Computed values

Crystal & Symmetry & System & Functional & Remark & Result \\
\hline
monoclinic ZrO2 & P21/c & C on O's site next to N on O's site, charge +3, on the O site with 3 Zr at 2.05 to 2.16 Å & DFT-r2SCAN & such values missed their lab check & initial-state O 1s binding-energy shift from the perfect crystal (one atom 2.5 Å from the defect's centre) 0.95 eV; initial-state O 1s binding-energy shift from the perfect crystal (one atom 2.6 Å from the defect's centre) 0.58 eV; initial-state O 1s binding-energy shift from the perfect crystal (mean over 2 atoms 2.7 Å from the defect's centre) 0.51 eV; initial-state O 1s binding-energy shift from the perfect crystal (one atom 2.8 Å from the defect's centre) 1.00 eV; initial-state O 1s binding-energy shift from the perfect crystal (one atom 3.2 Å from the defect's centre, the lower in value of 2 sorts there) 0.35 eV; initial-state O 1s binding-energy shift from the perfect crystal (one atom 3.2 Å from the defect's centre, the higher in value of 2 sorts there) 0.68 eV \\
HfZrO4 & Pc & Al on Hf's site next to Ti on Hf's site, polar orthorhombic phase, Hf and Zr in alternate (001) planes, charge -1 & DFT-r2SCAN & such values missed their lab check & initial-state O 1s binding-energy shift from the perfect crystal (one atom 1.0 Å from the defect's centre) -0.43 eV; initial-state O 1s binding-energy shift from the perfect crystal (one atom 1.6 Å from the defect's centre) -0.46 eV; initial-state O 1s binding-energy shift from the perfect crystal (one atom 2.4 Å from the defect's centre, the lower in value of 2 sorts there) -0.45 eV; initial-state O 1s binding-energy shift from the perfect crystal (one atom 2.4 Å from the defect's centre, the higher in value of 2 sorts there) -0.11 eV; initial-state O 1s binding-energy shift from the perfect crystal (mean over 2 atoms 2.8 Å from the defect's centre) -0.30 eV; initial-state O 1s binding-energy shift from the perfect crystal (one atom 2.9 Å from the defect's centre, the lower in value of 2 sorts there) -0.13 eV \\
monoclinic HfO2 & P21/c & S on O's site next to Si on Hf's site, charge 0, on the O site with 4 Hf at 2.14 to 2.25 Å & DFT-r2SCAN & such values missed their lab check & initial-state O 1s binding-energy shift from the perfect crystal (one atom 3.3 Å from the defect's centre) 0.04 eV; initial-state O 1s binding-energy shift from the perfect crystal (mean over 2 atoms 3.8 Å from the defect's centre) -0.08 eV; initial-state O 1s binding-energy shift from the perfect crystal (one atom 4.0 Å from the defect's centre) 0.04 eV \\